DFT results

Formula & Space group & System & Theory & Remark & Result \\
\hline
W(110) (clean surface) & - & surface W atom (bonded to 10 W, and to O of the adsorbate; 0.1 Å above the adsorbate-free surface's top heavy atom; one of 2 alike) beside the adsorbed product of the step MoO2Cl2 → MoO2Cl* + Cl*, areal coverage of 0.88 per square nanometer & r2SCAN on r2SCAN+rVV10 geometries & the product may have lower forms & ground-state partial charge on W from Bader analysis 0.37 e; q$_{Bader}$(W) with the core hole (hole charge included) -0.20 e; initial-state W 4f7/2 CLS range over like atoms (max − min) 0.12 eV \\
α-cristobalite SiO$_2$ (101) with silanol number α$_{OH}$ = 4.9 nm⁻² (single silanols) & - & W atom (in F4H2NW; bonded to 4 F and N, and to O of the surface) of the adsorbed product of the step O-WF5* + NH3 → O-WF4(NH2)* + HF (earlier: WF6 binds at O-H and loses F as HF), areal coverage of 0.61 per square nanometer & r2SCAN on r2SCAN+rVV10 geometries & the product may have lower forms & ground-state partial charge on W from Bader analysis 3.23 e \\
one W atom on free-standing graphene with a divacancy rebuilt as three pentagons and three heptagons & - & where it lands & r2SCAN+rVV10 & - & Bader effective charge of W, positive for electron loss 1.54 e; Hirshfeld moment on W 0.44 μ_B; spin moment of the whole cell (N↑ − N↓) 0 μ_B; minimum W–C distance 1.93 angstrom \\
clean (001) face of TiSi$_2$ in the C54 structure & - & W atom (bonded to 6 F, and to 2 Si and Ti of the surface) of intact adsorbed WF6, areal coverage of 0.64 per square nanometer & r2SCAN on r2SCAN+rVV10 geometries & the thin slab distorts; the surface is metastable, as it has a lower form; at best metastable, as a reacted form is lower & ground-state partial charge on W from Bader analysis 2.21 e; q$_{Bader}$(W) with the core hole (hole charge included) 1.77 e; Bader electron gain ΔN of the adsorbate in response to core ionization (overestimates the transferred charge) 1.22 \\
monoclinic HfO2 & P21/c & W on Hf's site next to a vacancy of Hf, charge -2, atom: W with 7 O at 1.77 to 2.29 Å, part of the defect & DFT (r2SCAN) & - & ground-state q$_{Bader}$(W) 2.99 e \\